rutile NiF₂ (P4₂/mnm), substitutional indium impurity at the nickel site (InNi), 1 out of 8 by PBEsol (remark: doubtful: the moment doesn't fit the electron count, so bands are partly filled on this k-mesh) -> total spin magnetic moment of the cell 1.499 Bohr magnetons, maximum atom-resolved spin moment 1.553 Bohr magnetons
TiNb4C4 (I4/m), Si substituting for C, 1 in 16 by SevenNet-l3i5 (machine-learned potential) -> energy of substitution 1.93 eV
MgSc3Ru2 (P4/mmm), Ir substituting for Ru, 1 in 8 by r²SCAN -> a 3.235 angstrom, lattice parameter c 10.84 angstrom, mean dopant-site bond length (CN = 8) 2.774 angstrom, relative change in volume per atom 0.120 %
Fe₄Zn₃ (I4/mmm) by PBEsol -> lowest optical phonon frequency at Γ (imaginary shown as negative) 102.0 cm^-1